Calculated properties

amorphous SiO2 with 4.1×10¹⁴ OH/cm², reaction O-[C4H12NSi]* + HfCp2Cl2 → O-Hf(C5H5)2Cl* + [C4H12NSi]Cl (HfCp2Cl2 = dichlorobis(cyclopentadienyl)hafnium) at a full inhibitor layer of bis(dimethylamino)dimethylsilane (bound by SiMe2(NMe2)2 + H* → SiC4H12N* + C2H7N; 2.1 per nm²), 1.45 nm² surface unit cell, gas-phase pressure of 10 Pa | transition-state theory on rev-vdW-DF2//r²SCAN+rVV10 (remark: not checked against measurements; a higher saddle may lie on the way; one patch of a glass that a learned potential made; the slab has a lower form; with estimated vibrations) | log10 of the first-order rate constant for reaction of the adsorbed species, in s⁻¹, at 250 °C: -19.2